According to rev-vdW-DF2, Ni(CH3CH(CH2)NCHCHNCH(CH3)CH3)(iPr-dad) adsorbed on Al-terminated NiAl(100) (iPr-dad: 1,4-diisopropyl-1,4-diazabutadiene) has a nearest-neighbour Ni_ads–Al_surf distance of 2.26 angstrom, a nearest-neighbour C_ads–Al_surf distance of 2.04 angstrom, a nearest-neighbour N_ads–Al_surf distance of 1.88 angstrom, a longest intra-adsorbate C-C bond length of 1.53 angstrom, a longest Ni-N bond length in the adsorbate of 2.17 angstrom and a longest C-N bond length in the adsorbate of 1.51 angstrom.